Relaxed structures from a DFT study of Mg on Si's site at the C core of the basal 90° Shockley partial in SiC (P63mc)

They can include metastable forms and reference structures, such as a clean host or a free molecule. Learned potentials proposed many of the starting structures, and made any amorphous part.

The defect in the dipole's cell (C448MgSi447, net moment 2 μB), relaxed in r2SCAN:
896
Lattice="19.5304 -20.1947 -1.4829 17.7455 20.1947 1.5496 0 0 12.3107" pbc="T T T"
C 7.02 -2.966 -0.101
Si 5.333 -2.249 -0.116
C 19.102 -17.97 -0.038
Si 20.899 -17.344 -0.038
C 20.982 -15.45 -0.013
C 15.689 -15.427 -0.017
Si 17.462 -14.803 -0.011
Si 22.774 -14.825 -0.005
C 17.5 -12.911 0.012
C 22.814 -12.92 0.022
Si 15.737 -12.28 0.013
Si 21.041 -12.286 0.02
Si 26.387 -12.31 0.047
C 10.43 -10.419 0.022
C 15.739 -10.402 0.033
C 21.053 -10.391 0.041
Si 13.965 -9.787 0.035
Si 19.273 -9.761 0.041
C 8.652 -7.95 0.001
Si 10.427 -7.36 0.035
C 31.813 -5.316 0.026
Si 6.947 -4.844 -0.045
Si 28.179 -4.574 0.036
C 33.735 -2.812 -0.011
C 28.169 -2.601 0.001
Si 31.967 -2.15 -0.025
C 26.399 -10.393 0.053
Si 24.619 -9.746 0.05
C 13.947 -7.912 0.056
C 19.252 -7.865 0.062
C 24.616 -7.829 0.066
C 29.973 -7.823 0.052
Si 15.699 -7.265 0.064
Si 21.023 -7.231 0.068
Si 26.399 -7.176 0.067
C 10.425 -5.515 0.063
C 15.651 -5.381 0.092
C 20.969 -5.339 0.09
C 26.384 -5.255 0.082
Si 12.148 -4.83 0.092
Si 17.396 -4.731 0.096
Si 22.738 -4.693 0.097
C 17.287 -2.837 0.124
C 22.621 -2.799 0.128
Si 15.494 -2.221 0.141
Si 20.793 -2.187 0.123
Si 26.224 -2.075 0.133
C 20.574 -0.304 0.142
Si 18.768 0.322 0.134
C 12.098 -2.942 0.155
Si 10.334 -2.397 0.182
C 15.253 -0.335 0.16
Si 13.428 0.276 0.21
Si 24.045 0.369 0.198
C 25.84 -0.22 0.302
C 9.892 -0.56 0.484
C 8.307 -0.551 1.101
C 29.62 -0.196 1.302
C 4.438 -2.873 1.436
Si 7.896 -2.389 1.434
Si 2.712 -2.213 1.442
C 2.927 -0.317 1.407
Si 4.751 0.296 1.364
Si 31.41 0.385 1.423
C 4.934 2.187 1.428
Si 6.773 2.773 1.441
Si 18.243 -17.334 1.503
C 23.655 -15.468 1.53
C 18.328 -15.443 1.525
Si 14.832 -14.78 1.526
Si 20.109 -14.812 1.53
C 14.857 -12.898 1.549
Si 7.772 -7.347 1.532
C 7.786 -5.489 1.512
C 30.998 -2.759 1.528
Si 34.668 -2.186 1.521
Si 29.208 -2.051 1.499
C 34.878 -0.292 1.485
Si 36.681 0.333 1.496
C 31.585 2.273 1.496
Si 33.359 2.88 1.509
Si 28.165 3.019 1.524
C 6.817 4.681 1.495
C 28.178 4.866 1.54
Si 29.948 5.448 1.537
Si 10.43 10.441 1.545
C 15.801 12.311 1.529
C 21.104 12.286 1.53
Si 17.586 12.932 1.525
Si 22.878 12.891 1.53
Si 12.243 12.976 1.528
C 17.646 14.825 1.502
C 22.917 14.77 1.503
Si 14.099 15.485 1.5
Si 19.437 15.453 1.495
C 19.554 17.35 1.462
Si 17.81 17.996 1.465
C 20.151 -12.913 1.554
C 25.487 -12.942 1.578
Si 13.091 -12.277 1.55
Si 18.383 -12.285 1.555
Si 23.711 -12.293 1.567
C 13.089 -10.413 1.568
C 18.39 -10.396 1.576
C 23.725 -10.387 1.584
Si 11.315 -9.812 1.564
Si 16.615 -9.769 1.577
Si 21.942 -9.754 1.584
Si 27.291 -9.744 1.595
C 11.307 -7.952 1.574
C 16.592 -7.88 1.599
C 21.929 -7.85 1.604
C 27.296 -7.817 1.602
Si 13.059 -7.305 1.594
Si 18.354 -7.245 1.605
Si 23.707 -7.209 1.609
Si 29.08 -7.169 1.59
C 13.028 -5.431 1.626
C 18.299 -5.357 1.63
C 23.666 -5.31 1.629
C 29.093 -5.235 1.577
Si 9.551 -4.914 1.597
Si 14.759 -4.758 1.635
Si 20.056 -4.715 1.635
Si 30.924 -4.659 1.562
Si 25.446 -4.645 1.632
C 21.247 2.229 1.649
C 26.429 2.388 1.639
Si 17.701 2.838 1.645
Si 22.986 2.876 1.647
C 12.237 4.676 1.609
C 17.614 4.726 1.614
C 22.92 4.76 1.611
Si 8.623 5.295 1.567
Si 14.021 5.334 1.607
Si 19.379 5.366 1.609
Si 24.663 5.431 1.596
C 8.635 7.225 1.558
C 13.992 7.241 1.58
C 19.339 7.258 1.583
C 24.643 7.3 1.576
C 29.954 7.316 1.558
Si 12.204 7.867 1.572
Si 17.559 7.881 1.579
Si 22.87 7.896 1.578
Si 28.18 7.919 1.561
C 12.207 9.78 1.552
C 17.551 9.772 1.556
C 22.858 9.768 1.56
Si 15.778 10.409 1.551
Si 21.091 10.399 1.554
Si 26.399 10.381 1.563
C 9.562 -3.081 1.68
C 14.662 -2.862 1.672
C 19.938 -2.822 1.66
C 25.351 -2.746 1.67
Si 12.879 -2.264 1.696
Si 18.131 -2.202 1.663
Si 23.486 -2.157 1.671
C 17.919 -0.317 1.675
C 23.217 -0.279 1.723
Si 16.106 0.309 1.69
Si 21.417 0.338 1.685
C 10.51 2.094 1.661
C 15.938 2.202 1.657
Si 12.304 2.774 1.656
C 12.578 -0.377 1.775
Si 10.706 0.196 1.919
Si 26.622 0.543 1.884
Si 7.487 0.21 2.749
Si 28.831 0.546 2.805
C 5.615 -0.357 2.871
C 19.101 -17.97 3.039
Si 20.898 -17.345 3.039
Si 6.938 -4.851 3.037
C 7.006 -2.977 2.978
Si 5.33 -2.252 2.965
C 32.236 -0.264 2.975
Si 2.068 0.322 2.954
Si 34.034 0.348 3.019
C 7.682 2.109 2.968
C 2.238 2.214 2.978
C 34.204 2.238 3.045
C 29.007 2.393 3.041
Si 4.051 2.83 2.974
Si 30.766 2.941 3.043
Si 5.927 5.337 3.035
C 14.976 14.841 3.043
C 20.292 14.809 3.038
Si 22.075 15.424 3.033
Si 16.779 15.465 3.036
C 16.893 17.363 3.009
C 20.982 -15.451 3.065
C 15.689 -15.427 3.061
Si 17.462 -14.803 3.067
Si 22.774 -14.824 3.073
C 17.5 -12.91 3.09
C 22.814 -12.919 3.1
Si 15.737 -12.28 3.091
Si 21.041 -12.286 3.098
Si 26.388 -12.31 3.124
C 10.429 -10.421 3.099
C 15.738 -10.401 3.111
C 21.053 -10.391 3.118
C 26.399 -10.393 3.13
Si 13.965 -9.785 3.111
Si 19.273 -9.761 3.119
Si 24.619 -9.746 3.128
C 8.651 -7.952 3.078
C 13.946 -7.907 3.13
C 19.253 -7.865 3.14
C 24.616 -7.829 3.144
C 29.973 -7.823 3.13
Si 10.425 -7.361 3.111
Si 15.7 -7.263 3.14
Si 21.023 -7.231 3.146
Si 26.399 -7.176 3.145
C 10.418 -5.513 3.133
C 31.813 -5.316 3.104
Si 28.179 -4.574 3.114
C 33.735 -2.812 3.067
C 28.169 -2.601 3.079
Si 31.967 -2.15 3.052
Si 9.541 2.699 3.147
C 9.525 4.632 3.123
C 25.544 4.83 3.135
C 30.812 4.813 3.07
Si 11.319 5.3 3.137
Si 16.709 5.354 3.148
Si 22.03 5.382 3.146
Si 27.3 5.464 3.089
C 11.31 7.223 3.113
C 16.671 7.252 3.122
C 21.996 7.268 3.121
C 27.294 7.324 3.098
Si 9.53 7.87 3.097
Si 14.885 7.874 3.116
Si 20.22 7.884 3.118
Si 25.52 7.912 3.111
C 9.537 9.792 3.085
C 14.883 9.773 3.094
C 20.209 9.768 3.096
C 25.512 9.773 3.103
Si 13.106 10.418 3.088
Si 18.44 10.404 3.091
Si 23.74 10.388 3.096
C 13.127 12.33 3.069
C 18.46 12.3 3.067
C 23.743 12.262 3.075
Si 14.921 12.945 3.064
Si 20.237 12.92 3.064
C 15.651 -5.379 3.167
C 20.97 -5.339 3.169
C 26.384 -5.255 3.16
Si 12.143 -4.824 3.164
Si 17.396 -4.73 3.173
Si 22.739 -4.693 3.175
C 12.09 -2.936 3.216
C 17.282 -2.837 3.199
C 22.622 -2.799 3.206
Si 10.326 -2.404 3.227
Si 15.487 -2.221 3.21
Si 20.795 -2.187 3.201
Si 26.224 -2.075 3.211
C 15.255 -0.334 3.238
C 20.574 -0.304 3.221
Si 18.768 0.323 3.212
C 13.244 2.172 3.207
C 18.604 2.215 3.188
C 23.865 2.259 3.192
Si 15.019 2.819 3.19
Si 20.356 2.851 3.183
Si 25.569 2.969 3.176
C 14.935 4.711 3.153
C 20.275 4.737 3.153
Si 13.428 0.279 3.287
Si 24.045 0.369 3.275
C 25.84 -0.221 3.38
C 9.895 -0.568 3.538
C 8.306 -0.557 4.176
C 29.62 -0.196 4.379
Si 4.753 0.296 4.437
C 4.424 -2.874 4.51
Si 7.887 -2.396 4.505
Si 2.706 -2.212 4.518
C 2.925 -0.316 4.483
Si 31.41 0.385 4.5
C 4.934 2.188 4.504
Si 6.773 2.772 4.515
C 19.55 17.35 4.537
Si 17.808 17.996 4.541
C 18.003 19.892 4.517
Si 18.243 -17.334 4.581
C 23.655 -15.468 4.607
C 18.328 -15.443 4.603
Si 14.833 -14.78 4.604
Si 20.109 -14.812 4.608
C 14.858 -12.898 4.626
C 20.151 -12.913 4.632
Si 13.092 -12.277 4.627
Si 18.383 -12.285 4.633
Si 23.711 -12.292 4.645
C 13.09 -10.413 4.644
Si 11.315 -9.814 4.639
C 11.307 -7.957 4.647
Si 7.769 -7.35 4.611
C 7.781 -5.495 4.59
Si 30.925 -4.659 4.64
C 30.998 -2.759 4.605
Si 34.669 -2.186 4.599
Si 29.208 -2.051 4.577
C 34.878 -0.292 4.563
Si 36.68 0.333 4.573
C 31.585 2.273 4.574
Si 33.359 2.88 4.587
Si 28.165 3.018 4.602
C 6.817 4.681 4.572
C 28.178 4.866 4.617
Si 8.623 5.293 4.642
Si 29.948 5.447 4.615
C 8.635 7.224 4.635
C 29.954 7.315 4.635
Si 12.204 7.866 4.65
Si 28.179 7.917 4.638
C 12.207 9.78 4.629
C 17.551 9.771 4.634
C 22.857 9.767 4.637
Si 10.43 10.441 4.623
Si 15.777 10.408 4.628
Si 21.09 10.398 4.632
Si 26.399 10.379 4.64
C 15.801 12.31 4.606
C 21.102 12.284 4.608
Si 17.586 12.932 4.602
Si 22.874 12.888 4.608
Si 12.243 12.976 4.606
C 17.645 14.825 4.579
C 22.91 14.765 4.582
Si 14.1 15.485 4.578
Si 19.435 15.452 4.572
C 25.487 -12.941 4.655
C 18.39 -10.396 4.653
C 23.725 -10.387 4.662
Si 16.615 -9.769 4.654
Si 21.942 -9.754 4.662
Si 27.291 -9.744 4.673
C 16.592 -7.879 4.675
C 21.929 -7.85 4.682
C 27.296 -7.817 4.68
Si 13.057 -7.305 4.669
Si 18.354 -7.245 4.682
Si 23.707 -7.209 4.686
Si 29.08 -7.169 4.668
C 13.025 -5.431 4.697
C 18.298 -5.357 4.706
C 23.666 -5.31 4.707
C 29.093 -5.235 4.655
Si 9.547 -4.92 4.67
Si 14.755 -4.757 4.71
Si 20.056 -4.715 4.712
Si 25.446 -4.645 4.71
C 9.556 -3.089 4.702
C 14.656 -2.863 4.743
C 19.936 -2.821 4.737
C 25.351 -2.746 4.748
Si 18.129 -2.202 4.738
Si 23.487 -2.157 4.749
C 10.507 2.088 4.734
C 15.936 2.202 4.734
C 21.248 2.229 4.727
C 26.429 2.388 4.716
Si 12.301 2.77 4.732
Si 17.7 2.837 4.723
Si 22.986 2.876 4.725
C 12.236 4.674 4.687
C 17.614 4.726 4.692
C 22.92 4.76 4.689
Si 14.02 5.332 4.685
Si 19.379 5.365 4.686
Si 24.663 5.43 4.673
C 13.991 7.24 4.658
C 19.339 7.258 4.661
C 24.643 7.3 4.653
Si 17.559 7.88 4.657
Si 22.869 7.895 4.655
Si 12.87 -2.266 4.763
C 12.574 -0.38 4.85
C 17.917 -0.317 4.754
C 23.217 -0.279 4.801
Si 16.103 0.309 4.768
Si 21.417 0.338 4.763
Si 10.702 0.186 4.979
Si 26.622 0.543 4.961
Si 7.485 0.208 5.818
C 5.611 -0.355 5.947
Si 28.831 0.547 5.883
C 6.981 -2.975 6.04
Si 5.318 -2.251 6.034
Si 2.068 0.322 6.031
C 7.679 2.109 6.044
C 19.102 -17.97 6.117
Si 20.899 -17.345 6.117
C 20.983 -15.451 6.143
C 15.689 -15.427 6.139
Si 17.462 -14.803 6.145
Si 6.934 -4.85 6.114
C 33.735 -2.812 6.145
Si 31.967 -2.15 6.13
C 32.236 -0.264 6.053
Si 34.034 0.348 6.097
C 2.238 2.214 6.056
C 34.204 2.238 6.123
C 29.007 2.393 6.119
Si 4.051 2.83 6.051
Si 30.766 2.941 6.12
C 30.812 4.813 6.148
Si 5.927 5.338 6.111
C 13.127 12.33 6.147
C 18.458 12.299 6.145
Si 14.921 12.945 6.142
Si 20.235 12.919 6.142
C 14.976 14.841 6.12
C 20.288 14.808 6.116
Si 22.069 15.423 6.111
Si 16.779 15.465 6.114
C 16.894 17.363 6.087
Si 22.774 -14.825 6.15
C 17.5 -12.91 6.168
C 22.814 -12.92 6.178
Si 15.737 -12.28 6.169
Si 21.041 -12.286 6.176
Si 26.388 -12.311 6.202
C 10.43 -10.42 6.177
C 15.738 -10.402 6.188
C 21.053 -10.391 6.196
C 26.399 -10.394 6.208
Si 13.965 -9.786 6.187
Si 19.273 -9.761 6.197
Si 24.619 -9.746 6.206
C 8.649 -7.957 6.155
C 13.946 -7.91 6.204
C 19.252 -7.865 6.218
C 24.616 -7.829 6.222
C 29.973 -7.823 6.208
Si 10.425 -7.369 6.183
Si 15.698 -7.264 6.216
Si 21.023 -7.231 6.224
Si 26.399 -7.176 6.223
C 10.42 -5.532 6.199
C 15.649 -5.38 6.242
C 20.969 -5.339 6.246
C 26.384 -5.255 6.237
C 31.813 -5.316 6.181
Si 12.138 -4.832 6.239
Si 17.395 -4.731 6.249
Si 28.179 -4.575 6.192
C 28.169 -2.602 6.156
Si 9.536 2.699 6.217
C 9.525 4.631 6.2
C 14.934 4.709 6.23
C 20.275 4.737 6.23
C 25.544 4.83 6.213
Si 11.319 5.299 6.214
Si 16.709 5.353 6.225
Si 22.03 5.381 6.223
Si 27.3 5.464 6.167
C 11.31 7.222 6.191
C 16.671 7.252 6.199
C 21.995 7.267 6.198
C 27.294 7.324 6.176
Si 9.53 7.869 6.175
Si 14.885 7.874 6.194
Si 20.22 7.884 6.196
Si 25.52 7.911 6.188
C 9.537 9.791 6.162
C 14.883 9.773 6.171
C 20.208 9.767 6.174
C 25.511 9.771 6.18
Si 13.106 10.418 6.165
Si 18.439 10.404 6.169
Si 23.739 10.386 6.173
C 23.741 12.259 6.152
Si 22.738 -4.693 6.253
C 12.082 -2.944 6.282
C 17.281 -2.837 6.274
C 22.621 -2.799 6.283
Si 10.303 -2.43 6.276
Si 15.486 -2.221 6.279
Si 20.793 -2.187 6.279
Si 26.225 -2.075 6.289
C 15.247 -0.335 6.317
C 20.574 -0.304 6.298
Si 18.767 0.322 6.29
C 13.241 2.168 6.286
C 18.604 2.215 6.265
C 23.865 2.259 6.27
Si 15.017 2.816 6.268
Si 20.356 2.851 6.261
Si 25.569 2.969 6.253
Si 13.416 0.274 6.364
Si 24.045 0.369 6.353
C 25.84 -0.22 6.457
C 9.883 -0.578 6.612
C 8.299 -0.559 7.248
C 29.62 -0.196 7.457
Si 4.748 0.296 7.511
C 4.436 -2.874 7.594
Si 7.892 -2.409 7.556
Si 2.712 -2.214 7.6
C 2.924 -0.317 7.56
C 34.878 -0.292 7.641
Si 31.41 0.385 7.578
C 4.933 2.188 7.581
Si 6.771 2.777 7.59
C 6.817 4.684 7.648
C 19.552 17.35 7.618
Si 17.809 17.995 7.62
C 18.003 19.891 7.594
Si 18.243 -17.334 7.659
C 23.655 -15.468 7.685
C 18.328 -15.442 7.68
Si 14.832 -14.78 7.681
Si 20.109 -14.812 7.685
C 14.857 -12.898 7.704
C 20.151 -12.913 7.71
C 25.487 -12.942 7.733
Si 13.091 -12.276 7.705
Si 18.383 -12.284 7.71
Si 23.711 -12.293 7.723
C 13.089 -10.411 7.722
C 18.389 -10.396 7.731
C 23.725 -10.388 7.74
Si 11.313 -9.811 7.72
Si 16.614 -9.768 7.732
Si 21.942 -9.754 7.739
C 11.303 -7.951 7.729
Si 7.764 -7.356 7.687
Si 13.057 -7.312 7.743
Si 29.08 -7.169 7.745
C 7.771 -5.51 7.667
C 29.093 -5.235 7.732
Si 9.537 -4.922 7.724
Si 30.925 -4.659 7.717
C 9.488 -3.154 7.654
C 30.999 -2.759 7.683
Si 34.669 -2.186 7.677
Si 29.208 -2.051 7.655
Si 36.681 0.333 7.651
C 31.586 2.273 7.651
Si 33.359 2.88 7.664
Si 28.165 3.018 7.68
C 28.178 4.866 7.695
Si 8.623 5.293 7.719
Si 29.948 5.448 7.693
C 8.635 7.224 7.713
C 13.991 7.24 7.736
C 19.339 7.258 7.739
C 24.643 7.3 7.732
C 29.954 7.316 7.713
Si 12.204 7.867 7.727
Si 17.559 7.88 7.734
Si 22.869 7.894 7.733
Si 28.18 7.918 7.716
C 12.207 9.78 7.707
C 17.551 9.771 7.712
C 22.856 9.765 7.715
Si 10.43 10.441 7.7
Si 15.777 10.408 7.706
Si 21.09 10.397 7.709
Si 26.398 10.377 7.717
C 15.801 12.31 7.684
C 21.1 12.283 7.685
Si 17.586 12.932 7.68
Si 22.872 12.887 7.686
Si 12.243 12.976 7.683
C 17.645 14.825 7.657
C 22.907 14.763 7.658
Si 14.1 15.485 7.656
Si 19.436 15.452 7.651
Si 27.291 -9.744 7.751
C 16.59 -7.879 7.753
C 21.929 -7.85 7.759
C 27.296 -7.817 7.758
Si 18.353 -7.245 7.76
Si 23.707 -7.209 7.764
C 13.027 -5.446 7.767
C 18.296 -5.357 7.784
C 23.666 -5.31 7.785
Si 14.754 -4.761 7.785
Si 20.054 -4.715 7.79
Si 25.445 -4.645 7.788
C 14.664 -2.865 7.813
C 19.934 -2.821 7.815
C 25.351 -2.746 7.825
Si 12.864 -2.276 7.831
Si 18.125 -2.203 7.816
Si 23.486 -2.157 7.827
C 17.916 -0.317 7.831
Si 16.101 0.306 7.846
Si 21.417 0.338 7.841
C 10.503 2.097 7.81
C 15.936 2.2 7.812
C 21.248 2.229 7.804
C 26.429 2.388 7.794
Si 12.304 2.772 7.81
Si 17.7 2.836 7.8
Si 22.986 2.876 7.802
C 12.235 4.674 7.764
C 17.613 4.725 7.769
C 22.92 4.76 7.766
Si 14.02 5.333 7.762
Si 19.379 5.365 7.764
Si 24.663 5.43 7.751
C 12.549 -0.386 7.939
C 23.217 -0.279 7.878
Si 10.676 0.202 8.043
Si 26.622 0.543 8.039
Si 7.456 0.219 8.876
C 5.604 -0.356 9.022
Si 28.831 0.547 8.961
C 7.023 -2.966 9.135
Si 5.337 -2.252 9.118
C 32.236 -0.264 9.131
Si 2.069 0.322 9.109
C 7.673 2.116 9.119
C 2.238 2.214 9.134
Si 4.052 2.829 9.129
C 19.102 -17.97 9.195
Si 20.899 -17.345 9.195
C 20.983 -15.451 9.22
C 15.689 -15.427 9.216
Si 17.462 -14.803 9.222
Si 22.774 -14.825 9.228
C 17.5 -12.91 9.245
Si 15.737 -12.28 9.246
C 8.651 -7.952 9.233
Si 6.948 -4.846 9.19
C 33.735 -2.812 9.222
C 28.169 -2.601 9.234
Si 31.967 -2.15 9.208
Si 34.035 0.348 9.174
C 34.204 2.238 9.201
C 29.007 2.393 9.197
Si 30.766 2.941 9.198
C 30.812 4.814 9.226
Si 5.927 5.337 9.19
Si 27.3 5.464 9.245
C 9.537 9.791 9.24
C 14.883 9.774 9.249
Si 13.106 10.418 9.243
Si 18.44 10.404 9.247
C 13.127 12.33 9.225
C 18.459 12.3 9.223
C 23.737 12.254 9.23
Si 14.921 12.945 9.22
Si 20.237 12.919 9.22
C 14.976 14.841 9.198
C 20.291 14.808 9.195
Si 22.074 15.423 9.189
Si 16.779 15.465 9.192
C 16.894 17.363 9.165
C 22.814 -12.92 9.255
Si 21.041 -12.286 9.253
Si 26.388 -12.31 9.28
C 10.429 -10.42 9.255
C 15.738 -10.401 9.266
C 21.053 -10.391 9.274
C 26.399 -10.394 9.286
Si 13.964 -9.785 9.266
Si 19.273 -9.761 9.274
Si 24.619 -9.746 9.283
C 13.944 -7.909 9.285
C 19.251 -7.865 9.295
C 24.616 -7.829 9.299
C 29.973 -7.823 9.285
Si 10.422 -7.351 9.266
Si 15.697 -7.263 9.295
Si 21.023 -7.231 9.301
Si 26.399 -7.176 9.3
C 10.417 -5.496 9.284
C 15.646 -5.379 9.322
C 20.969 -5.339 9.324
C 26.384 -5.255 9.315
C 31.813 -5.316 9.259
Si 12.165 -4.849 9.324
Si 17.392 -4.73 9.327
Si 22.738 -4.693 9.33
Si 28.179 -4.574 9.269
Mg 10.346 -2.328 9.282
C 18.604 2.214 9.343
C 23.865 2.259 9.348
Si 9.536 2.701 9.302
Si 15.019 2.817 9.345
Si 20.356 2.851 9.338
Si 25.569 2.969 9.331
C 9.525 4.633 9.278
C 14.934 4.71 9.308
C 20.275 4.737 9.308
C 25.544 4.83 9.291
Si 11.319 5.301 9.293
Si 16.709 5.353 9.303
Si 22.03 5.382 9.301
C 11.31 7.223 9.268
C 16.671 7.252 9.277
C 21.996 7.267 9.277
C 27.295 7.324 9.254
Si 9.53 7.869 9.252
Si 14.885 7.875 9.271
Si 20.22 7.884 9.274
Si 25.52 7.912 9.267
C 20.208 9.768 9.253
C 25.511 9.771 9.259
Si 23.737 10.384 9.251
C 12.278 -3.021 9.388
C 17.277 -2.837 9.353
C 22.62 -2.799 9.361
Si 15.478 -2.225 9.366
Si 20.793 -2.187 9.356
Si 26.224 -2.075 9.366
C 15.244 -0.338 9.393
C 20.574 -0.304 9.375
Si 13.416 0.274 9.442
Si 18.767 0.322 9.367
Si 24.045 0.369 9.431
C 13.242 2.169 9.363
C 25.84 -0.22 9.535
C 9.753 -0.295 9.788
C 8.3 -0.499 10.317
C 29.62 -0.196 10.535
Si 7.922 -2.374 10.648
C 2.927 -0.316 10.64
Si 4.751 0.297 10.593
Si 18.243 -17.334 10.736
C 7.795 -5.485 10.744
C 4.439 -2.871 10.67
Si 2.713 -2.213 10.676
Si 29.208 -2.051 10.732
C 34.878 -0.292 10.718
Si 36.681 0.333 10.729
Si 31.41 0.385 10.656
C 4.934 2.187 10.66
C 31.585 2.273 10.729
Si 6.771 2.774 10.669
Si 33.359 2.88 10.742
C 6.817 4.682 10.728
C 17.646 14.825 10.735
C 22.916 14.769 10.738
Si 14.1 15.485 10.734
Si 19.437 15.453 10.728
C 19.554 17.35 10.696
Si 17.81 17.995 10.698
C 18.004 19.892 10.672
C 23.655 -15.469 10.763
C 18.328 -15.442 10.758
Si 14.832 -14.779 10.759
Si 20.109 -14.812 10.763
C 14.857 -12.897 10.781
C 20.151 -12.913 10.787
C 25.487 -12.942 10.811
Si 13.091 -12.276 10.783
Si 18.383 -12.284 10.788
Si 23.711 -12.293 10.801
C 13.089 -10.41 10.801
C 18.39 -10.396 10.809
C 23.725 -10.388 10.817
Si 11.313 -9.81 10.796
Si 16.614 -9.768 10.81
Si 21.942 -9.754 10.817
Si 27.291 -9.744 10.828
C 11.304 -7.949 10.806
C 16.59 -7.879 10.831
C 21.929 -7.85 10.837
C 27.296 -7.817 10.835
Si 7.776 -7.343 10.765
Si 13.059 -7.313 10.832
Si 18.353 -7.245 10.838
Si 23.707 -7.209 10.841
Si 29.08 -7.169 10.823
C 29.093 -5.235 10.81
Si 9.568 -4.895 10.838
Si 30.924 -4.659 10.795
C 30.998 -2.759 10.761
Si 34.669 -2.186 10.754
Si 28.165 3.019 10.758
C 12.24 4.682 10.842
C 17.614 4.726 10.847
C 22.92 4.76 10.844
C 28.178 4.866 10.773
Si 8.623 5.294 10.798
Si 14.023 5.337 10.84
Si 19.379 5.365 10.842
Si 24.663 5.43 10.829
Si 29.948 5.448 10.77
C 8.635 7.224 10.79
C 13.993 7.243 10.814
C 19.339 7.258 10.817
C 24.643 7.3 10.81
C 29.954 7.316 10.791
Si 12.205 7.868 10.805
Si 17.559 7.88 10.812
Si 22.869 7.895 10.812
Si 28.18 7.918 10.794
C 12.207 9.78 10.785
C 17.551 9.772 10.79
C 22.857 9.766 10.795
Si 10.43 10.441 10.778
Si 15.778 10.409 10.784
Si 21.091 10.399 10.787
Si 26.4 10.38 10.796
C 15.801 12.31 10.762
C 21.103 12.286 10.764
Si 17.586 12.932 10.758
Si 22.876 12.891 10.763
Si 12.243 12.976 10.761
C 13.031 -5.449 10.868
C 18.297 -5.357 10.861
C 23.666 -5.31 10.862
Si 14.757 -4.761 10.87
Si 20.055 -4.715 10.867
Si 25.445 -4.645 10.865
C 14.674 -2.865 10.917
C 19.935 -2.822 10.892
C 25.351 -2.746 10.903
Si 12.876 -2.277 10.938
Si 18.126 -2.203 10.893
Si 23.486 -2.157 10.904
C 17.917 -0.318 10.907
Si 16.102 0.306 10.921
Si 21.417 0.338 10.918
C 10.521 2.125 10.905
C 15.936 2.2 10.888
C 21.247 2.229 10.882
C 26.429 2.388 10.872
Si 12.314 2.784 10.89
Si 17.7 2.837 10.877
Si 22.986 2.876 10.88
C 9.54 -3.088 11.017
C 12.562 -0.386 11.008
C 23.217 -0.279 10.956
Si 26.622 0.543 11.117
Si 10.721 0.226 11.21
Si 7.466 0.215 11.994
Si 28.831 0.547 12.038
C 5.61 -0.355 12.107
C 32.236 -0.264 12.208
Si 2.069 0.322 12.188
C 7.681 2.113 12.201
C 2.238 2.214 12.212
Si 4.052 2.829 12.208
C 16.895 17.363 12.243
Si 34.034 0.348 12.252
C 34.204 2.238 12.278
C 29.007 2.393 12.274
Si 30.766 2.941 12.276
C 30.812 4.814 12.304
Si 5.927 5.337 12.268
Si 27.3 5.464 12.323
C 11.31 7.224 12.346
C 27.295 7.324 12.331
Si 9.53 7.87 12.33
Si 14.886 7.875 12.349
Si 25.52 7.912 12.344
C 9.537 9.792 12.317
C 14.883 9.774 12.327
C 20.209 9.769 12.33
C 25.513 9.773 12.336
Si 13.106 10.418 12.321
Si 18.44 10.405 12.324
Si 23.741 10.389 12.329
C 13.127 12.33 12.303
C 18.46 12.301 12.301
C 23.746 12.264 12.307
Si 14.921 12.945 12.297
Si 20.238 12.92 12.298
C 14.977 14.841 12.276
C 20.293 14.81 12.272
Si 22.075 15.425 12.266
Si 16.779 15.465 12.27
C 13.246 2.17 12.44
C 18.604 2.215 12.42
C 23.865 2.259 12.425
Si 9.54 2.71 12.389
Si 15.021 2.818 12.423
Si 20.356 2.851 12.416
Si 25.569 2.969 12.409
C 9.524 4.638 12.358
C 14.935 4.711 12.386
C 20.275 4.737 12.386
C 25.544 4.83 12.369
Si 11.32 5.303 12.371
Si 16.71 5.354 12.381
Si 22.03 5.382 12.379
C 16.671 7.253 12.355
C 21.996 7.268 12.354
Si 20.22 7.885 12.352
C 18.004 19.892 13.75
